Sr2Pd2Ga(100) (Immm), 4.3 Å thick layer by MACE-MPA-0 (machine-learned potential) → E_surf 0.60 J m-2
HfN(10-10) (P6_3/mmc), 10.8 Å thick layer by r²SCAN → E_surf 2.25 J m-2
TiAu2Zn2(110) (Cmcm), 8.2 Å thick layer by r²SCAN-L (remark: doubtful: it includes the strain energy of another functional's geometry) → E_surf 1.26 J m-2
Co2Pt3(110) (I4/mmm), 7.6 Å thick layer by GGA-PBEsol → E_surf 2.54 J m-2